Simulation summary

Formula  Space group  Case  Method  Remark  Formation energy [eV]
orthorhombic Ni1 Pd1 Si2  Pmn2<sub>1</sub>  neutral Si-on-Ni antisite defect, 32-atom cell, from the pure elements  DFT (r2SCAN)  doubtful: it includes the strain energy of another functional's geometry  2.57
cubic Cs2 I6 Pd1  Fm-3m  neutral vacant Pd site, 36-atom cell, from the pure elements  PET-OMat-S+D3(BJ) (machine-learned potential)  -  3.02
hexagonal Mo1 N1  P6<sub>3</sub>/mmc  neutral vacant N site, 32-atom cell, Mo-rich  PET-MAD-S 1.6 (machine-learned potential)  -  0.41
Y4InAlN6  P3m1  neutral In-on-Y antisite (site 4 of 4), 36-atom cell, from the pure elements  DFT (LDA)  doubtful: it includes the strain energy of another functional's geometry  4.18
Ti2Sn2S7Se  P3m1  neutral Ti-on-Sn antisite (site 1 of 2), 36-atom cell, from the pure elements  DFT (LDA)  doubtful: it includes the strain energy of another functional's geometry  -2.17
GeSi9  I-4m2  neutral Ge vacancy, 50-atom cell, Ge-rich  DFT (PBEsol)  -  3.22
GeBiSb3Se7  P3m1  neutral Se-on-Sb antisite (site 3 of 3), 36-atom cell, from the pure elements  DFT (LDA)  doubtful: it includes the strain energy of another functional's geometry  1.69
zinc-blende Si<sub>0.5</sub>Ge<sub>0.5</sub>  F-43m  neutral vacant Si site, 32-atom cell, Si-rich  PW91  doubtful  2.71
trigonal ordered W<sub>0.25</sub>Mo<sub>0.75</sub>SSe  P3m1  neutral vacant S site (site 2 of 4), 36-atom cell, from the pure elements  PBE+D3(BJ)  -  3.41
Hf3Ge3N8  Imm2  neutral N vacancy (next to 3 Ge and 1 Hf), 28-atom cell, from the pure elements  DFT (r2SCAN)  -  1.98
hexagonal N1 W1  P6<sub>3</sub>/mmc  neutral vacant W site (site 2 of 2), 32-atom cell, W-rich  DFT (PBE)  doubtful: it includes the strain energy of another functional's geometry  -1.86
orthorhombic ordered In<sub>0.5</sub>Al<sub>0.5</sub>P<sub>0.5</sub>Sb<sub>0.5</sub>  Pmm2  neutral vacant P site, 32-atom cell, from the pure elements  DFT (PBEsol)  -  2.51
monoclinic C5 Hf3 Nb1 Ti1  Cm  neutral Ti-on-Hf antisite defect (site 1 of 3), 30-atom cell, from the pure elements  SCAN  doubtful: it includes the strain energy of another functional's geometry  0.27
galena (PbS)  -  neutral vacant Pb site, 32-atom cell, Pb-rich  DFT (LDA)  doubtful: it includes the strain energy of another functional's geometry  2.83
tetragonal C1 N1 Nb1 Ti1  P4/mmm  neutral vacant Nb site, 32-atom cell, from the pure elements  PET-OMat-S (machine-learned potential)  -  3.79
B2 LuIr  Pm-3m  neutral vacant Lu site, 32-atom cell, Ir-rich  DFT (PBEsol)  -  2.72
trigonal ordered WS<sub>0.5</sub>Se<sub>1.5</sub>  P3m1  neutral interstitial S, 24-atom cell, from the pure elements  PBE+D3(BJ)  -  2.82
monoclinic ordered GeS<sub>0.25</sub>Te<sub>0.75</sub>  Pm  neutral vacant Ge site (next to 2 S and 2 Te), 32-atom cell, from the pure elements  AM05  doubtful: it includes the strain energy of another functional's geometry  -0.10
rock-salt PbTe  -  neutral vacant Te site, 32-atom cell, Te-rich  SevenNet-0 (machine-learned potential)  -  1.28
orthorhombic Pd2 Si1  Pnma  neutral vacant Si site, 24-atom cell, Pd-rich  PET-OMat-S (machine-learned potential)  -  -0.13
monoclinic ordered Hf<sub>0.5</sub>Ti<sub>0.5</sub>B  P2<sub>1</sub>/m  neutral interstitial B, 32-atom cell, from the pure elements  DFT (PBE)  -  0.84
C15 HfZn2  Fd-3m  neutral H interstitial, 24-atom cell, Zn-rich  DFT (r2SCAN)  doubtful: it includes the strain energy of another functional's geometry  -0.24
2H-WSe2  P63/mmc  neutral Se vacancy, 24-atom cell, Se-rich  r2SCAN+rVV10  doubtful: it includes the strain energy of another functional's geometry  3.19
2H-ZnS  -  neutral vacant S site, 36-atom cell, Zn-rich  PET-OMat-S (machine-learned potential)  -  2.00
monoclinic ordered Zr<sub>0.8</sub>Ti<sub>0.2</sub>C  C2/m  neutral vacant C site (next to 1 Ti and 5 Zr), 30-atom cell, from the pure elements  PET-OMAD-S (machine-learned potential)  -  0.95
rhombohedral ordered Ge<sub>0.2</sub>Si<sub>0.8</sub>C  R3m  neutral Si-on-C antisite defect (site 3 of 5), 40-atom cell, from the pure elements  DFT (PBE)  -  4.14
monoclinic ordered CuInS<sub>1.5</sub>Se<sub>0.5</sub>  C2  neutral Se-on-S antisite defect (site 1 of 2), 32-atom cell, from the pure elements  DFT (LDA)  -  0.47
trigonal ordered W<sub>0.5</sub>Mo<sub>0.5</sub>S<sub>0.5</sub>Te<sub>1.5</sub>  P3m1  neutral vacant Te site (site 3 of 3), 24-atom cell, from the pure elements  DFT (PBE)  doubtful: it includes the strain energy of another functional's geometry  2.46
monoclinic Co2 Fe1 Li3 O6  C2/m  neutral vacant O site (next to 2 Co, 1 Fe and 3 Li), 36-atom cell, from the pure elements  DFT (PBEsol)  -  2.96
Li3Sb  Pm-3m  neutral Li vacancy (site 1 of 2), 32-atom cell, Li-rich  DFT (PBEsol)  -  1.20
Ga2AlAs2P  I-4m2  neutral Ga vacancy, 30-atom cell, from the pure elements  DFT (PBE)  -  3.87
BiTeI  P3m1  neutral I-on-Te antisite, 27-atom cell, from the pure elements  r2SCAN+D3(BJ)  -  0.53